rhombohedral GaAl₃As₃Bi (space group R3m), Ga-site Sn, 1 of 4 replaced / LAK (remark: doubtful: it includes the strain energy of another functional's geometry) / substitution energy E_sub: 1.6 eV
WP2 (space group C2/m), As substituting for P (8-fold site), 1 in 24 / PET-OMAD-S (machine-learned potential) / substitution energy E_sub: 0.6 eV
HfZrW4 (space group F-43m), Mo substituting for Hf, 1 in 4 / DFT (PBE) / substitution energy E_sub: 1.7 eV
rhombohedral MgPtO₂ (space group R3̄m), Pt-site Al, 1 of 7 replaced / MACE-MPA-0 (machine-learned potential) / substitution energy E_sub: -3.6 eV
ZrTiSi4 (space group F222), Ta substituting for Zr, 1 in 6 / PET-OMAD-S (machine-learned potential) / substitution energy E_sub: 0.0 eV
cubic NaPd₃O₄ (space group Pm3̄n), Na-site Pb, 1 of 4 replaced / DFT (PBE) (remark: doubtful) / substitution energy E_sub: 1.0 eV
wurtzite zinc sulfide (space group P6₃mc), Zn-site Cd, 1 of 18 replaced / SCAN (remark: doubtful: it includes the strain energy of another functional's geometry) / substitution energy E_sub: 0.5 eV
monoclinic ordered Hf₀.₅Zr₀.₅S₂ (space group C2/m), Hf-site Bi, 1 of 6 replaced / SevenNet-0+D3(BJ) (machine-learned potential) / substitution energy E_sub: 4.3 eV
InGa2AlP4 (space group P-4m2), N substituting for P (next to 2 Al and 2 Ga), 1 in 16 / MACE-MPA-0 (machine-learned potential) / substitution energy E_sub: 0.4 eV
rhombohedral InGaO₃ (space group R32), In-site Zn, 1 of 8 replaced / DFT (PBEsol) / substitution energy E_sub: 2.2 eV
molybdenite (molybdenum disulfide) (space group P6₃/mmc), S-site Cl, +1.5% (0001) epitaxial strain, dopant fraction 1/16 / DFT (LDA) (remark: doubtful: it includes the strain energy of another functional's geometry) / substitution energy E_sub: 1.0 eV
hexagonal SnWTe₄ (space group P6̄m2), Sn-site In, 1 of 4 replaced / MACE-MPA-0 (machine-learned potential) (remark: doubtful: it includes the strain energy of another functional's geometry) / substitution energy E_sub: -0.1 eV
trigonal gallium antimonide (space group P3m1), Ga-site Ge, 1 of 18 replaced / PET-OMAD-S (machine-learned potential) / substitution energy E_sub: 0.6 eV
orthorhombic antimony selenide (space group Pnma), Se-site P (2-fold site), 1 of 24 replaced / revPBE+D3(BJ) (remark: doubtful: it includes the strain energy of another functional's geometry) / substitution energy E_sub: 1.4 eV
trigonal HgTiN₂ (space group P3m1), N-site C (4-fold site), 1 of 18 replaced / DFT (PBE) / substitution energy E_sub: 3.1 eV
HfTi3N2 (space group Amm2), C substituting for N (next to 1 Hf and 5 Ti), 1 in 8 / DFT (r2SCAN) / substitution energy E_sub: 1.9 eV